PBEsol ΔSCF on r2SCAN+rVV10 geometries run on Mo(110) surface with a 1/2 ML (2×1) oxygen overlayer in threefold sites, C atom (in C2H5; bonded to 3 H and C) of reacted AlEt3 (split into C4H10Al (on O) and C2H5 (on Mo)), surface concentration Γ = 0.89 nm⁻² (remark: its lab check passed, but had no case like this; other products may be lower) finished: binding energy Eb of the carbon 1s level with respect to the Fermi energy after calibration to one experimental line = 284.18 eV
PBEsol ΔSCF on r2SCAN+rVV10 geometries run on clean CoSi2(111) surface with Si–Co–Si trilayer termination, C atom (bonded to H and C, and to Si and Co of the surface; one of 2 alike) of intact adsorbed C2H2, surface concentration Γ = 0.91 nm⁻² (remark: its lab check passed, but had no case like this) finished: binding energy Eb of the carbon 1s level with respect to the Fermi energy after calibration to one experimental line = 283.54 eV
PBEsol ΔSCF on r2SCAN+rVV10 geometries run on (101) surface of α-cristobalite SiO2 with a single-silanol density of 4.9 nm⁻², C atom (in a molecule with no bond to the surface; bonded to H, O and C) of intact adsorbed benzaldehyde, surface concentration Γ = 0.61 nm⁻² (remark: its lab check passed, but had no case like this; less sure, as electrons probably drifted into a level that the hole pulls down) finished: C 1s binding energy (referenced to the vacuum level of the adsorbate-free surface, calibrated to one measured line) = 293.16 eV
PBEsol ΔSCF on r2SCAN+rVV10 geometries run on bare RuAl(110), C atom (bonded to 2 H, C and Ga, and to Ru of the surface) of intact adsorbed GaEt3, coverage 1.00 per nm² (remark: its lab check passed, but had no case like this; partly dissociated, with a bond stretched by over 18%; at best metastable, as a reacted form is lower) finished: binding energy Eb of the carbon 1s level with respect to the Fermi energy after calibration to one experimental line = 283.71 eV
PBEsol ΔSCF on r2SCAN+rVV10 geometries run on adsorbate-free Ru (0001) facet, C atom (bonded to H, 2 C and Pt; one of 2 alike) of intact adsorbed Pt(MeCp)Me3, surface concentration Γ = 0.99 nm⁻² (remark: its lab check passed, but had no case like this; partly dissociated, with a bond stretched by over 18%; at best metastable, as a reacted form is lower) finished: binding energy Eb of the carbon 1s level with respect to the Fermi energy after calibration to one experimental line = 284.33 eV
PBEsol ΔSCF on r2SCAN+rVV10 geometries run on hydroxylated anatase TiO2(001), with 4.7 terminal OH per nm², C atom (bonded to 2 H, C and S) of intact adsorbed EtSH, coverage 0.78 per nm² (remark: its lab check passed, but had no case like this; the real surface's full reconstruction is left out) finished: C 1s binding energy (referenced to the vacuum level of the adsorbate-free surface, calibrated to one measured line) = 290.85 eV
PBEsol ΔSCF on r2SCAN+rVV10 geometries run on gaseous triethoxyphosphine (P(OEt)3), C atom (bonded to 2 H, O and C; one of 3 alike), in the isolated-molecule limit finished: EB(C 1s) (E_vac = 0, calibrated to one experimental line) = 292.11 eV, ΔBE(C 1s) vs. gas-phase CH4 (reference C bonded to 4 H) = 1.27 eV
r2SCAN ΔSCF on r2SCAN+rVV10 geometries run on gaseous (1,5-cyclooctadiene)dimethylplatinum (PtMe2(cod)), C atom (bonded to 2 H and 2 C; one of 4 alike), isolated molecule (remark: its lab check passed, but lacked some of these elements) finished: EB(C 1s) (E_vac = 0, calibrated to one experimental line) = 290.64 eV, ΔBE(C 1s) vs. gas-phase CH4 (reference C bonded to 4 H) = -0.21 eV, C 1s initial-state shift vs. C bound to 4 H in CH4(g) = 0.92 eV, final-state contribution to the C 1s core-level shift relative to C bonded to 4 H in gas-phase CH4 = -1.13 eV
HSE06 ΔSCF on r2SCAN+rVV10 geometries run on clean (0001) face of Al2O3 in the alpha phase, C atom (bonded to 2 H, N and C; one of 4 alike) of intact adsorbed Zr(NEtMe)4, surface concentration Γ = 0.73 nm⁻² (remark: its lab check passed, but had no case like this) finished: C 1s binding energy (referenced to the vacuum level of the adsorbate-free surface, calibrated to one measured line) = 290.61 eV
r2SCAN ΔSCF on r2SCAN+rVV10 geometries run on bixbyite (Ia-3) In2O3 with a hydroxylated (111) face carrying bridging OH at an areal density of 3.4 nm⁻², C atom (in C6H18HfN3; bonded to 3 H and N; one of 6 alike) of the adsorbed product of the step O-H* + Hf(NMe2)4 → O-Hf(NMe2)3* + HNMe2, surface concentration Γ = 0.56 nm⁻² (remark: its lab check passed, but had no case like this; the product may have lower forms) finished: C 1s binding energy (referenced to the vacuum level of the adsorbate-free surface, calibrated to one measured line) = 289.57 eV
HSE06 ΔSCF on r2SCAN+rVV10 geometries run on gaseous benzotriazole, C atom (bonded to H and 2 C; C-C 1.38 to 1.41 Å; the higher in binding energy of 2 such), in the isolated-molecule limit finished: EB(C 1s) (E_vac = 0, calibrated to one experimental line) = 290.68 eV, ΔBE(C 1s) vs. gas-phase CH4 (reference C bonded to 4 H) = -0.16 eV
PBEsol ΔSCF on r2SCAN+rVV10 geometries run on bare W(110), C atom (bonded to 3 C) of intact adsorbed Ru(EtCp)2, coverage 0.88 per nm² (remark: its lab check passed, but had no case like this; partly dissociated, with a bond stretched by over 18%) finished: binding energy Eb of the carbon 1s level with respect to the Fermi energy after calibration to one experimental line = 284.02 eV
r2SCAN ΔSCF on r2SCAN+rVV10 geometries run on gaseous hexafluoroacetylacetone (enol) (Hhfac), C atom (bonded to H and 2 C), in the isolated-molecule limit finished: EB(C 1s) (E_vac = 0, calibrated to one experimental line) = 291.79 eV, ΔBE(C 1s) vs. gas-phase CH4 (reference C bonded to 4 H) = 0.95 eV, C 1s initial-state shift vs. C bound to 4 H in CH4(g) = 2.10 eV, final-state contribution to the C 1s core-level shift relative to C bonded to 4 H in gas-phase CH4 = -1.15 eV
r2SCAN ΔSCF on r2SCAN+rVV10 geometries run on 2×1-reconstructed Si(100) slab with both atoms of every dimer singly H-terminated, C atom (in C7H10Ru; bonded to 3 H and C) of the adsorbed product of the step Si-H* + Ru(EtCp)(dmpd) → Si-Ru(EtCp)* + Hdmpd (dmpd = 2,4-dimethylpentadienyl), surface concentration Γ = 0.85 nm⁻² (remark: its lab check passed, but had no case like this; the product may have lower forms) finished: C 1s binding energy (referenced to the vacuum level of the adsorbate-free surface, calibrated to one measured line) = 289.70 eV
PBEsol ΔSCF on r2SCAN+rVV10 geometries run on bare Cu(111), C atom (in C2H6N; bonded to 3 H and N; one of 2 alike) of the adsorbed product of the step SiMe3(NMe2) → SiMe3* + NMe2*, coverage 1.14 per nm² (remark: its lab check passed, but had no case like this; the product may have lower forms) finished: binding energy Eb of the carbon 1s level with respect to the Fermi energy after calibration to one experimental line = 284.89 eV
r2SCAN ΔSCF on r2SCAN+rVV10 geometries run on bare Rh(111), C atom (in C4H10AlO; bonded to 3 H and Al) of reacted AlMe2(OiPr) (split into C4H10AlO (on Rh) and CH3 (on Rh)), coverage 1.01 per nm² (remark: its lab check passed, but had no case like this; other products may be lower) finished: binding energy Eb of the carbon 1s level with respect to the Fermi energy after calibration to one experimental line = 283.31 eV
HSE06 ΔSCF on r2SCAN+rVV10 geometries run on bare monoclinic HfO2(-111), C atom (bonded to 3 H and In; C-In 2.16 Å) of intact adsorbed InMe3, coverage 0.76 per nm² (remark: its lab check passed, but had no case like this) finished: C 1s binding energy (referenced to the vacuum level of the adsorbate-free surface, calibrated to one measured line) = 288.62 eV
PBEsol ΔSCF on r2SCAN+rVV10 geometries run on hydroxylated (0001) surface of wurtzite ZnO with 5.6 bridging OH groups per nm², C atom (in C2H6GaO; bonded to 3 H and C) of the adsorbed product of the step O-GaEt2* + H2O → O-GaEt(OH)* + C2H6 (earlier: GaEt3 binds at O-H and loses Et as C2H6), surface concentration Γ = 0.92 nm⁻² (remark: its lab check passed, but had no case like this; the slab has an unscreened polarization field; the slab's own field lowers the top's lines by roughly 0.2 eV against the substrate's; the product may have lower forms) finished: C 1s binding energy (referenced to the vacuum level of the adsorbate-free surface, calibrated to one measured line) = 288.54 eV
RPBE ΔSCF on r2SCAN+rVV10 geometries run on adsorbate-free Ir (111) facet, C atom (in C2H5; bonded to 3 H and C; one of 2 alike) of the adsorbed product of the step ZnEt* → Zn* + Et* (earlier: ZnEt2 dissociates at its bond to Et), surface concentration Γ = 0.98 nm⁻² (remark: its lab check passed, but had no case like this; the product may have lower forms) finished: binding energy Eb of the carbon 1s level with respect to the Fermi energy after calibration to one experimental line = 283.71 eV
HSE06 ΔSCF run on SiO2 on 4H-SiC(11-20), mean line of the regular C atoms inside the 4H-SiC in a stack (remark: one small model of the interface) finished: C 1s BE (vs. 4H-SiC VBM, calibrated to one measured line) = 281.50 eV
r2SCAN ΔSCF on r2SCAN+rVV10 geometries run on hydroxylated monoclinic ZrO2(-111), with 4.5 bridging OH per nm², C atom (in C3H7Cl2Si; bonded to 3 H and C) of reacted Si(nPr)Cl3 (split into C3H7Cl2Si (on O and Zr) and Cl (on Zr)), coverage 0.75 per nm² (remark: its lab check passed, but had no case like this; other products may be lower) finished: C 1s binding energy (referenced to the vacuum level of the adsorbate-free surface, calibrated to one measured line) = 289.18 eV